## Al1 Ga1 Sc1 [No. 62], (100)-oriented surface, slab thickness = 9.9 Å
r²SCAN results
surface energy: 1.64 J/m2

## TaNb2CrN2 [P4/nmm], (100) surface, 4.6 Å film
HSE results
work function: 3.88 eV